compound  space group  system  theory  remark  electron effective mass [m0]
ordered Mg₀.₅Zn₀.₅O  Cm  uniaxial [010] strain of +2.4%  r²SCAN  -  0.29
Ga₃Se₂S  -  two-dimensional crystal  GGA-PBE  -  0.18
rhombohedral KNbO₃  R3m  -  SCAN  -  0.81
MgSnSiO₅  Amm2  uniaxial [001] strain of +0.8%  GGA-PBE  -  0.34
InAl₂PAs₂  I4̄m2  under 0.5 GPa  PW91  -  0.09
ScYAl₂O₆  P3̄m1  under 10 GPa  GLLB-SC  -  0.48
Y₄Sb₂Se₃  P4̄3m  keeping the Y₄Sb₂Te₃ lattice  GGA-PBE  -  0.26
CaTi₂GeO₆  Fm3̄m  under 9 GPa  GGA-PBEsol  -  0.54
LaLuAl₂O₆  R32  (0001) biaxial strain, ε = -2.4%  GGA-PBE  -  1.42
GeSi₁₁  C2  -  GGA-PBE  doubtful  0.27
SnGeSeTe  Pmc21  -  DFT-LDA  doubtful: the gap is so narrow that the bands may be inverted  0.23
ordered Ga₀.₅Al₀.₅P  P4̄m2  (100) biaxial strain, ε = -1.6%  RPBE+D3  -  0.34
Ag₃PO₃  R3c  -  GGA-PBEsol  -  0.51
SnTiO2S2  Cmmm  -  GGA-PBE  -  0.39
ordered LiBr₀.₇₅Cl₀.₂₅  Pm3̄m  -  GGA-PBE  -  0.38
K₂SeBr₆  Fm3̄m  uniaxial [110] strain of +1%  PBEsol+D3(BJ)  doubtful  0.25